Computed values

- amorphous In-Ga-Zn oxide (In:Ga:Zn = 5:1:3), O atom (neighbours In at 2.06 Å (which has 4 O), In at 2.21 Å (6 O), In at 2.24 Å (5 O), In at 2.25 Å (6 O); 2.52 Å from the defect) at an O vacancy (charge +2; the missing O was bonded to 3 In and 1 Zn; nearest metals Zn at 2.2 Å, In at 2.4 Å, In at 2.5 Å, In at 2.6 Å and In at 3.0 Å): r2SCAN with half a core hole (remark: such values missed their lab check; a learned potential made the glass) shift of the onset of the O K-edge absorption (relative to the same atom without the defect) -0.14 eV, shift of the centroid of the O K-edge absorption (relative to the same atom without the defect) 0.12 eV
- In-Ga-Zn oxide (amorphous, 1:4:1 metal atomic ratio), O atom (of a hydroxyl; neighbours Ga at 1.84 Å (which has 4 O), Zn at 2.05 Å (4 O); H at 0.981 Å; 0.98 Å from the defect) at interstitial H (charge +1; as a hydroxyl; nearest metals Ga at 2.4 Å, Zn at 2.5 Å, Ga at 3.1 Å, Ga at 3.2 Å and Ga at 3.3 Å): LAK with a full core hole on r2SCAN geometries (remark: such values missed their lab check; a learned potential made the glass; includes a lasting rearrangement of the glass) shift of the onset of the O K-edge absorption (relative to the same atom without the defect) 2.38 eV, shift of the centroid of the O K-edge absorption (relative to the same atom without the defect) 0.98 eV
- amorphous indium gallium oxide with an atomic In:Ga ratio of 1:1, O atom (of a hydroxyl; neighbours In at 2.16 Å (which has 5 O), In at 2.36 Å (6 O); H at 0.976 Å; 0.98 Å from the defect) at interstitial H (charge +1; as a hydroxyl; nearest metals In at 2.6 Å, In at 2.6 Å, In at 3.0 Å, In at 3.4 Å and In at 3.4 Å): LAK with a full core hole on r2SCAN geometries (remark: such values missed their lab check; a learned potential made the glass) shift of the onset of the O K-edge absorption (relative to the same atom without the defect) 2.26 eV, shift of the centroid of the O K-edge absorption (relative to the same atom without the defect) 0.62 eV
- In-Ga-Zn oxide (amorphous, 1:1:2 metal atomic ratio), O atom (neighbours Ga at 1.86 Å (which has 4 O), Zn at 2.07 Å (4 O), Zn at 2.19 Å (4 O), In at 2.20 Å (5 O); 2.89 Å from the defect) at an O vacancy (charge 0; the missing O was bonded to 1 In, 1 Ga and 2 Zn; nearest metals Zn at 1.8 Å, In at 1.9 Å, Zn at 1.9 Å, Ga at 2.5 Å and Zn at 3.4 Å): LAK with a full core hole on r2SCAN geometries (remark: such values missed their lab check; a learned potential made the glass) shift of the onset of the O K-edge absorption (relative to the same atom without the defect) 0.04 eV, shift of the centroid of the O K-edge absorption (relative to the same atom without the defect) -0.27 eV
- amorphous indium zinc oxide with an atomic In:Zn ratio of 2:1, O atom (of a hydroxyl; neighbours Zn at 2.02 Å (which has 4 O), Zn at 2.09 Å (4 O), In at 2.33 Å (6 O); H at 0.967 Å; 0.97 Å from the defect) at interstitial H (charge +1; as a hydroxyl; nearest metals Zn at 2.4 Å, Zn at 2.5 Å, Zn at 2.5 Å, In at 2.8 Å and Zn at 2.9 Å): r2SCAN with half a core hole (remark: such values missed their lab check; a learned potential made the glass) shift of the onset of the O K-edge absorption (relative to the same atom without the defect) 1.97 eV, shift of the centroid of the O K-edge absorption (relative to the same atom without the defect) 1.33 eV
- In-Ga-Zn oxide (amorphous, 2:1:1 metal atomic ratio), O atom (neighbours Zn at 1.98 Å (which has 4 O), In at 2.11 Å (6 O), In at 2.18 Å (6 O), In at 2.19 Å (5 O); 2.28 Å from the defect) at an O vacancy (charge +2; the missing O was bonded to 3 In and 1 Zn; nearest metals In at 2.2 Å, In at 2.4 Å, In at 2.4 Å, Zn at 2.9 Å and Ga at 3.5 Å): LAK with a full core hole on r2SCAN geometries (remark: such values missed their lab check; a learned potential made the glass; includes a lasting rearrangement of the glass) shift of the onset of the O K-edge absorption (relative to the same atom without the defect) -0.06 eV, shift of the centroid of the O K-edge absorption (relative to the same atom without the defect) -0.20 eV
- amorphous In-Ga-Zn oxide (In:Ga:Zn = 1:3:6), O atom (neighbours Zn at 1.98 Å (which has 4 O), Zn at 1.99 Å (4 O), Zn at 2.01 Å (4 O), In at 2.18 Å (3 O); 1.54 Å from the defect) at an O vacancy (charge 0; the missing O was bonded to 1 In, 1 Ga and 2 Zn; nearest metals In at 1.6 Å, Ga at 1.9 Å, Zn at 2.1 Å, Zn at 2.1 Å and Zn at 3.5 Å): r2SCAN with a full core hole (remark: such values missed their lab check; a learned potential made the glass) shift of the onset of the O K-edge absorption (relative to the same atom without the defect) -0.07 eV, shift of the centroid of the O K-edge absorption (relative to the same atom without the defect) -0.10 eV
- amorphous InGaZnO4 of low density (5.53 g/cm³), O atom (neighbours Ga at 1.84 Å (which has 4 O), In at 2.10 Å (4 O), In at 2.14 Å (4 O); 3.48 Å from the defect) at an O vacancy (charge 0; the missing O was bonded to 3 In and 1 Zn; nearest metals In at 1.7 Å, Zn at 2.0 Å, In at 2.5 Å, In at 2.9 Å and In at 2.9 Å): LAK with a full core hole on r2SCAN geometries (remark: such values missed their lab check; a learned potential made the glass) shift of the onset of the O K-edge absorption (relative to the same atom without the defect) -0.10 eV, shift of the centroid of the O K-edge absorption (relative to the same atom without the defect) 0.08 eV